| Crystal | Case | Method | Remark | Electron affinity χ [eV] |
|---|---|---|---|---|
| InSe | sheet | HSE06@PBE | - | 4.18 |
| ZrSnS2Se2 | two-dimensional crystal, +0.5% biaxial strain in its plane | r2SCAN meta-GGA | doubtful | 6.26 |
| LaI3 | two-dimensional crystal | PBEsol+SOC | - | 3.81 |
| As5P | two-dimensional crystal, +1.5% biaxial strain in its plane | DFT-LDA | doubtful | 4.11 |